Calculated properties

PBEsol on r2SCAN+rVV10 geometries run on unsupported (010) nanosheet comprising 6 cationic layers of antipolar Pbca-HfO2, indexed on a 10.0 × 5.2 × 5.0 Å cell, at -1.5% biaxial strain, bare (remark: not checked against measurements) finished: surface energy γ (mean of both faces, relative to the equally strained crystal) = 1.9 J m⁻², ΔE vs. unstrained bulk m-phase (P21/c) = 543.5 meV per cation, relative energy of the identically strained bulk counterpart (unstrained monoclinic P21/c bulk taken as zero) = 61.9 meV per cation, absolute electrostatic potential energy difference between the vacuum regions on either side of the slab = 0.00 eV
PBEsol on r2SCAN+rVV10 geometries run on unsupported 6-cation-layer ZrO2 (100) slab cleaved from the monoclinic P21/c phase, at -1.5% biaxial strain, bare (remark: not checked against measurements) finished: surface energy γ (mean of both faces, relative to the equally strained crystal) = 1.6 J m⁻², ΔE vs. unstrained bulk m-phase (P21/c) = 474.3 meV per cation, relative energy of the identically strained bulk counterpart (unstrained monoclinic P21/c bulk taken as zero) = 14.1 meV per cation, absolute electrostatic potential energy difference between the vacuum regions on either side of the slab = 0.00 eV